YPt<sub>6</sub>B<sub>2</sub> (No. 162), carbon substitutional on boron, 1 out of 6 by PET-OMAD-S (machine-learned potential) → substitution energy E<sub>sub</sub> 2.19 eV